DFT results

When orthorhombic KGdNiO3 (space group Cmcm, #63) is calculated with r²SCAN+U, the electron effective mass m* is 7.30 m_e.
When Tb3InS6 (space group Pnnm) is calculated with DFT-r2SCAN, the electron effective mass m* is 0.55 m_e.